CCSD(T)//ωB97X-D3(BJ) gives gaseous La(NH2)2 (name: diamidolanthanum) (remark: not checked against measurements) a vertical ionization energy of 5.01 eV, an adiabatic ionization energy of 4.89 eV, a vertical electron affinity of 0.78 eV, an adiabatic electron affinity of 0.81 eV and an anion vertical detachment energy of 0.83 eV. ωB97M-V//ωB97X-D3(BJ) predicts that gaseous TiCl4(CO) (name: carbonyltetrachlorotitanium) (remark: not checked against measurements) has a vertical ionization energy of 11.46 eV, an adiabatic ionization energy of 10.47 eV, a vertical electron affinity of 2.59 eV, an adiabatic electron affinity of 3.21 eV and an anion vertical detachment energy of 3.66 eV. ωB97M-V//ωB97X-D3(BJ) gives gaseous Mn(MeCp) (name: (methylcyclopentadienyl)manganese) a vertical ionization energy of 6.69 eV and an adiabatic ionization energy of 6.50 eV. B2GP-PLYP-D3(BJ)//ωB97X-D3(BJ) gives gaseous Hf(NH2)4 (name: tetraamidohafnium) (remark: not checked against measurements) a vertical ionization energy of 8.90 eV and an adiabatic ionization energy of 8.26 eV. CCSD(T)//ωB97X-D3(BJ) gives gaseous SnFI (name: fluoroiodotin) (remark: not checked against measurements) a vertical ionization energy of 9.60 eV, an adiabatic ionization energy of 9.19 eV and an adiabatic electron affinity of 1.54 eV. PBE0-D3(BJ)//ωB97X-D3(BJ) predicts that gaseous Al(CH2Ph)Cl2 (name: (benzyl)dichloroaluminium) has a vertical ionization energy of 8.55 eV and an adiabatic ionization energy of 8.14 eV. ωB97M-V//ωB97X-D3(BJ) predicts that gaseous InMe2(NC4H8) (name: dimethyl(pyrrolidino)indium) (remark: not checked against measurements) has a vertical ionization energy of 7.39 eV, an adiabatic ionization energy of 6.72 eV, an adiabatic electron affinity of 0.33 eV and an anion vertical detachment energy of 1.12 eV. r2SCAN-D4//ωB97X-D3(BJ) predicts that gaseous AlCl(NHtBu) (name: (tert-butylamido)chloroaluminium) (remark: not checked against measurements) has a vertical ionization energy of 7.99 eV, an adiabatic ionization energy (the cation is rearranged) of 6.62 eV, a vertical electron affinity of 1.03 eV, an adiabatic electron affinity of 1.51 eV and an anion vertical detachment energy of 1.96 eV. B2GP-PLYP-D3(BJ)//ωB97X-D3(BJ) gives gaseous SiMe2(nBu) (name: butyldimethylsilicon) (remark: not checked against measurements) a vertical ionization energy of 7.00 eV, an adiabatic ionization energy of 5.74 eV, a vertical electron affinity of 0.22 eV and an anion vertical detachment energy of 1.41 eV. CCSD(T)//ωB97X-D3(BJ) predicts that gaseous SiHFI2 (name: fluorodiiodosilane) has a vertical ionization energy of 9.80 eV and an adiabatic ionization energy of 9.56 eV. B2GP-PLYP-D3(BJ)//ωB97X-D3(BJ) predicts that gaseous SiH2(OH) (name: dihydrido(hydroxo)silicon) (remark: not checked against measurements) has a vertical ionization energy of 8.29 eV, an adiabatic ionization energy of 7.23 eV, a vertical electron affinity of 0.41 eV, an adiabatic electron affinity of 1.04 eV and an anion vertical detachment energy of 1.77 eV. CCSD(T)//ωB97X-D3(BJ) gives gaseous Al(SiH3) (name: (silyl)aluminium) (remark: not checked against measurements) a vertical ionization energy of 7.70 eV, an adiabatic ionization energy of 7.46 eV, a vertical electron affinity of 0.62 eV, an adiabatic electron affinity of 0.70 eV and an anion vertical detachment energy of 0.75 eV. B2GP-PLYP-D3(BJ)//ωB97X-D3(BJ) gives gaseous SbH2(NHMe) (name: dihydrido(methylamido)antimony) (remark: not checked against measurements) a vertical ionization energy of 8.88 eV and an adiabatic ionization energy of 8.06 eV. PBE0-D3(BJ)//ωB97X-D3(BJ) predicts that gaseous Br2 (name: bromine) has a vertical ionization energy of 10.33 eV and an adiabatic ionization energy of 10.27 eV. PBE0-D3(BJ)//ωB97X-D3(BJ) gives gaseous CoMe (name: methylcobalt) (remark: not checked against measurements) a vertical ionization energy of 7.48 eV, an adiabatic ionization energy of 7.46 eV and a vertical electron affinity of 0.57 eV. B2GP-PLYP-D3(BJ)//ωB97X-D3(BJ) predicts that gaseous Fe(acac) (name: (acetylacetonato)iron) (remark: not checked against measurements; a ground state's spin is unsure) has a vertical ionization energy of 6.59 eV, an adiabatic ionization energy of 6.20 eV and an adiabatic electron affinity of 0.45 eV. ωB97M-V//ωB97X-D3(BJ) gives gaseous Cr(acac) (name: (acetylacetonato)chromium) (remark: not checked against measurements) a vertical ionization energy of 6.10 eV, an adiabatic ionization energy of 5.56 eV, a vertical electron affinity of 0.18 eV, an adiabatic electron affinity of 0.44 eV and an anion vertical detachment energy of 0.64 eV. ωB97M-V//ωB97X-D3(BJ) gives gaseous CoCl2(OH) (name: dichloro(hydroxo)cobalt) (remark: not checked against measurements) a vertical ionization energy of 11.13 eV, a vertical electron affinity of 3.60 eV and an adiabatic electron affinity of 3.97 eV. B2GP-PLYP-D3(BJ)//ωB97X-D3(BJ) predicts that gaseous AlCl2(PH3) (name: dichloro(phosphine)aluminium) (remark: not checked against measurements) has a vertical ionization energy of 7.38 eV, an adiabatic ionization energy of 6.22 eV, a vertical electron affinity of 0.97 eV, an adiabatic electron affinity (the anion is in loosely held pieces) of 1.84 eV and an anion vertical detachment energy (the anion is in loosely held pieces) of 2.92 eV. CCSD(T)//ωB97X-D3(BJ) predicts that gaseous SnMe(NH2) (name: amido(methyl)tin) (remark: not checked against measurements) has a vertical ionization energy of 8.36 eV, an adiabatic ionization energy of 8.08 eV, a vertical electron affinity of 0.13 eV, an adiabatic electron affinity of 0.36 eV and an anion vertical detachment energy of 0.53 eV. B2GP-PLYP-D3(BJ)//ωB97X-D3(BJ) predicts that gaseous CrF5 (name: chromium pentafluoride) (remark: not checked against measurements) has a vertical ionization energy of 11.44 eV, a vertical electron affinity of 4.65 eV, an adiabatic electron affinity of 5.16 eV and an anion vertical detachment energy of 5.49 eV. B2GP-PLYP-D3(BJ)//ωB97X-D3(BJ) predicts that gaseous InMe2(vinyl) (name: dimethyl(vinyl)indium) (remark: not checked against measurements) has a vertical ionization energy of 9.03 eV, an adiabatic ionization energy of 8.04 eV, an adiabatic electron affinity of 0.30 eV and an anion vertical detachment energy of 1.03 eV. ωB97M-V//ωB97X-D3(BJ) gives gaseous CF2I (name: difluoroiodomethyl radical) (remark: not checked against measurements) a vertical ionization energy of 9.10 eV, a vertical electron affinity of 0.95 eV, an adiabatic electron affinity of 2.55 eV and an anion vertical detachment energy of 3.22 eV. r2SCAN-D4//ωB97X-D3(BJ) predicts that gaseous RuH (name: ruthenium monohydride) (remark: not checked against measurements; not a one-electron transition, so may not be a spectrum's first strong band) has a vertical ionization energy of 8.33 eV. CCSD(T)//ωB97X-D3(BJ) gives gaseous SiH3(SiMe3) (name: (trimethylsilyl)silane) a vertical ionization energy of 9.61 eV and an adiabatic ionization energy of 8.63 eV. PBE0-D3(BJ)//ωB97X-D3(BJ) predicts that gaseous GaHEt (name: ethylhydridogallium) (remark: not checked against measurements) has a vertical ionization energy of 7.30 eV, an adiabatic ionization energy of 6.33 eV, a vertical electron affinity of 0.57 eV, an adiabatic electron affinity of 0.99 eV and an anion vertical detachment energy of 1.28 eV. PBE0-D3(BJ)//ωB97X-D3(BJ) predicts that gaseous InH(OiPr) (name: hydrido(isopropoxo)indium) (remark: not checked against measurements) has a vertical ionization energy of 7.63 eV, an adiabatic ionization energy of 6.72 eV, a vertical electron affinity of 1.23 eV, an adiabatic electron affinity of 1.78 eV and an anion vertical detachment energy of 2.13 eV. PBE0-D3(BJ)//ωB97X-D3(BJ) predicts that gaseous MoCl2(NMe2) (name: dichloro(dimethylamido)molybdenum) (remark: not checked against measurements) has a vertical ionization energy of 8.08 eV, an adiabatic ionization energy of 7.62 eV, a vertical electron affinity of 0.70 eV, an adiabatic electron affinity of 1.27 eV and an anion vertical detachment energy of 2.14 eV. B2GP-PLYP-D3(BJ)//ωB97X-D3(BJ) gives gaseous Se(OEt)2 (name: diethoxoselenium) (remark: not checked against measurements) a vertical ionization energy of 8.39 eV, an adiabatic ionization energy of 7.94 eV, an adiabatic electron affinity of 0.81 eV and an anion vertical detachment energy of 2.82 eV. r2SCAN-D4//ωB97X-D3(BJ) predicts that gaseous OsO3F (name: fluorotrioxoosmium) (remark: not checked against measurements) has a vertical ionization energy of 9.86 eV, an adiabatic ionization energy of 9.31 eV, a vertical electron affinity of 2.07 eV, an adiabatic electron affinity of 2.97 eV and an anion vertical detachment energy of 3.67 eV. B2GP-PLYP-D3(BJ)//ωB97X-D3(BJ) gives gaseous Ru(acac) (name: (acetylacetonato)ruthenium) (remark: not checked against measurements; a ground state's spin is unsure) a vertical ionization energy of 6.57 eV, an adiabatic ionization energy of 6.49 eV, a vertical electron affinity of 0.21 eV and an adiabatic electron affinity of 0.69 eV. ωB97M-V//ωB97X-D3(BJ) predicts that gaseous ZrMe3 (name: trimethylzirconium) (remark: not checked against measurements) has a vertical ionization energy of 6.48 eV, an adiabatic ionization energy of 6.28 eV, a vertical electron affinity of 0.31 eV, an adiabatic electron affinity of 0.45 eV and an anion vertical detachment energy of 0.45 eV.